First-principles data

LDA (VWN) run on SnPb3Se4 [#65], Bi substituting for Pb (site 2 of 2), 16.7% Bi (remark: doubtful) finished: net spin moment of the cell = 0.000 μB, largest spin moment on one atom = 0.000 μB
r²SCAN run on AgAlO2 [P63/mmc], Li substituting for Al, 1 in 8 finished: net spin moment of the cell = 2 μB, largest spin moment on one atom = 0.159 μB